splitting of chemisorbed CH$_3$CH$_2$CH into adsorbed CH$_3$CH$_2$C and a hydrogen adatom on Si-terminated C54-type TiSi$_2$(111) was studied in harmonic transition-state theory on optB88-vdW//rev-vdW-DF2 (remark: the same calculation in rev-vdW-DF2 missed its lab check on barriers), where its base-10 logarithm of the forward reaction rate constant in s⁻¹ at 200 °C equals 7.6, its base-10 logarithm of the forward reaction rate constant in s⁻¹ at 300 °C equals 8.5, its base-10 logarithm of the forward reaction rate constant in s⁻¹ at 400 °C equals 9.2 and its log10 of the reverse rate coefficient in s⁻¹ per surface site at 300 °C, for unit coverages of the reacting species equals 8.5.
Ir(CH$_2$CHCH$_2$)$_2$(CH$_2$CCH$_2$)/Ir(211) was studied in RPBE//rev-vdW-DF2 (remark: the same calculation in rev-vdW-DF2 missed its lab check), where its formation energy relative to Ir(s), CH$_4$(g) and H$_2$(g) equals 8.73 eV.
Within r²SCAN on HSE06 geometries, the $\mathrm{Y_{Si}}$ defect in α-quartz SiO$_2$ (P3$_2$21, #154) (charge +1, spin 1, about C1 symmetry, nucleus: Si with 4 O at 1.59 to 1.67 Å, 3.94 Å from the atom with the most spin) (remark: a lower, rearranged state exists) is found to have a spin-up minus spin-down electron count in the atom's Voronoi cell of -0.010 electrons.
Within LAK on r²SCAN geometries, an H atom (neighbours In at 1.74 Å (which has 4 O); nearest O at 2.67 and 2.82 Å) at an O vacancy holding one H (charge -1; as H on metal; the missing O was bonded to 3 In; nearest metals In at 2.1 Å, In at 2.1 Å, In at 2.2 Å, Ga at 3.3 Å and In at 3.3 Å) in a-In–Ga–Zn–O with cation ratio In:Ga:Zn = 2:1:2 (remark: such values missed their lab check, which had only other elements; a learned potential made the glass; metals trap two of the electrons, and in HSE06 such forms are almost never as stable as charge +1) is found to have an electric quadrupole coupling constant C_Q of the ²H nucleus of 0.064 MHz and a η (EFG) of 0.06.
The reaction HF(g) → F(surface) + 1/2 H2(g) on 1L MoS$_2$, adsorbed fluorine at an areal density of 11.5 atoms/nm² (1.40 nm² cell) was studied in RPBE//r²SCAN+rVV10 (remark: not checked against measurements; a rebuilt layer, which a real surface needn't reach; its electronic state is in doubt), where its integral reaction energy at this coverage, averaged from zero coverage equals 0.97 eV.
Within DFT-PBEsol, W substituting for Al at the Σ5 (310)[001] symmetric tilt grain boundary in NiAl with the CsCl structure (one solute atom per 0.78 nm²) (remark: not checked against measurements) is found to have an energy change on moving the solute from a substitutional site in bulk NiAl to the most stable segregation site of -0.36 eV.
Within CCSD(T) with measured sublimation enthalpies, the reaction Mo(CH2CHCH2)Cp(CO)2(g) + 8 HCOOH(g) → Mo(s) + 18 CO(g) + 13 H2(g) is found to have a Δ$_r$H(298 K) of 11.75 eV.
the gas-phase oxygen transfer VOCl3 + CO → VCl3 + CO2 was studied in ωB97X-D3(BJ), where its reacting V-O bond length in reactant 1 equals 1.53 angstrom, its V-O Mayer BO (reacting bond, reactant 1) equals 2.27 and its Hirshfeld charge q_V in reactant 1 equals 0.45 e.